Task: estimate the GGA-PBE result for VCoNiSi6 (I4mm) (+2% isotropic strain within the (001) plane).
Answer: volume per atom 14.0 Å³ per atom

Q: What does rigid-ion Morse (force field) give for GeSi2O6 (C2) (uniaxial strain ∥ [010]: +1%)?
A: The volume per atom is 13.9 Å³ per atom.

Task: estimate the PET-OMat-S (machine-learned potential) result for Ge9Si (Imm2).
Answer: volume per atom 23.5 Å³ per atom

Q: What does GGA-PBE give for RhCuAl2 (P4/mmm)?
A: The volume per atom is 13.5 Å³ per atom.